Calculated properties

BEEF-vdW run on Zr2TiNi4Si4 (space group Imm2) (remark: doubtful: it includes the strain energy of another functional's geometry) finished: mixing enthalpy with respect to Immm Ti3Ni4Si4 and Immm Zr3Ni4Si4 = -4.907 meV/atom